First-principles data

Within r²SCAN, Fe$_{3}$GaAl$_{2}$ (space group P4/mmm) (remark: doubtful: it relaxed to a cell whose proportions differ from the given one's by over 8%; without LO-TO splitting) is found to have a highest zone-center phonon frequency of 369 cm-1.
Within r²SCAN, AlIrNiGa (space group F-43m) (remark: without LO-TO splitting) is found to have a highest zone-center phonon frequency of 308 cm-1.
Within PBEsol, Hg$_{2}$PoTe (space group P4/mmm) (uniaxial [110] strain of +3%, laterally clamped) (remark: without LO-TO splitting) is found to have a highest zone-center phonon frequency of 112 cm-1.
Within r²SCAN, NaEuAg2Cu2Ge4 (space group C222) (remark: without LO-TO splitting) is found to have a highest zone-center phonon frequency of 241 cm-1.
VNi$_{2}$Al (space group P4/mmm) (+2% biaxial strain in (001), no Poisson relaxation) was studied in r²SCAN (remark: without LO-TO splitting), where its highest zone-center phonon frequency equals 313 cm-1.
C$_{17}$H$_{10}$FN$_{3}$O$_{2}$ (space group P$\bar{1}$) (at a pressure of 4.5 GPa) was studied in r2SCAN+D3(BJ) (remark: doubtful: the cell isn't fully relaxed; without LO-TO splitting), where its highest zone-center phonon frequency equals 3308 cm-1.
InCuAl$_{2}$O$_{4}$ (space group P$\bar{6}$m2) (uniaxial [11$\bar{2}$0] strain of -2.25%) was studied in r²SCAN (remark: without LO-TO splitting), where its highest zone-center phonon frequency equals 819 cm-1.
Within SevenNet-l3i5 (machine-learned potential), Ba3Ga4Ge2 (space group C2/m) (remark: without LO-TO splitting) is found to have a highest zone-center phonon frequency of 182 cm-1.
MnRu$_{2}$Al$_{3}$ (space group P4/mmm) was studied in r²SCAN (remark: doubtful; without LO-TO splitting), where its highest zone-center phonon frequency equals 406 cm-1.
Within PBEsol, VRhCoPd (space group Pmmm) (remark: doubtful; without LO-TO splitting) is found to have a highest zone-center phonon frequency of 246 cm-1.
Fe$_{3}$Co$_{4}$Pd$_{3}$ (space group P3m1) was studied in EAM (force field) (remark: without LO-TO splitting), where its highest zone-center phonon frequency equals 285 cm-1.
Within PET-OMat-S (machine-learned potential), Zr3Ni4Ge2Si2 (space group Immm) (remark: without LO-TO splitting) is found to have a highest zone-center phonon frequency of 387 cm-1.
Li$_{2}$Ta$_{2}$SeS$_{3}$ (space group P3m1) was studied in MACE-MPA-0 (machine-learned potential) (remark: without LO-TO splitting), where its highest zone-center phonon frequency equals 339 cm-1.
Within SevenNet-0 (machine-learned potential), Na$_{3}$LiS$_{4}$ (space group Amm2) (remark: doubtful: it relaxed to a cell whose proportions differ from the given one's by over 8%; without LO-TO splitting) is found to have a highest zone-center phonon frequency of 436 cm-1.
Within PBEsol, NbCoMnSi2 (space group I-4m2) (remark: not the ground state; without LO-TO splitting) is found to have a highest zone-center phonon frequency of 535 cm-1.
Within SevenNet-0+D3(BJ) (machine-learned potential), Ga$_{4}$Al$_{3}$As$_{7}$ (space group C2) (C2 site ordering, fraction of unlike pairs = 62%) (remark: without LO-TO splitting) is found to have a highest zone-center phonon frequency of 321 cm-1.
Mg$_{4}$Pd$_{3}$Cu (space group R$\bar{3}$m) was studied in PBEsol (remark: without LO-TO splitting), where its highest zone-center phonon frequency equals 293 cm-1.
C3H5NSe2 (space group P-1) was studied in rVV10 (remark: without LO-TO splitting), where its highest zone-center phonon frequency equals 3104 cm-1.
Within r²SCAN, LaAuPb (space group P63mc) (+2.25% shear strain between [1-100] and [0001]) (remark: without LO-TO splitting) is found to have a highest zone-center phonon frequency of 138 cm-1.
VCoGe (space group P6$_{3}$mc) was studied in PBEsol (remark: without LO-TO splitting), where its highest zone-center phonon frequency equals 316 cm-1.
CoPd$_{3}$GeSi$_{3}$ (space group Pm) was studied in PET-OMat-S (machine-learned potential) (remark: without LO-TO splitting), where its highest zone-center phonon frequency equals 387 cm-1.
KBa$_{2}$O$_{6}$Cl (space group R$\bar{3}$m) was studied in MACE-MPA-0 (machine-learned potential) (remark: without LO-TO splitting), where its highest zone-center phonon frequency equals 581 cm-1.
Within PBEsol+D3, Rb$_{2}$SrF$_{2}$I$_{2}$ (space group I4/mmm) (remark: without LO-TO splitting) is found to have a highest zone-center phonon frequency of 299 cm-1.
AuSb$_{2}$ (gold diantimonide) (space group Fm$\bar{3}$m) was studied in PBEsol (remark: without LO-TO splitting), where its highest zone-center phonon frequency equals 110 cm-1.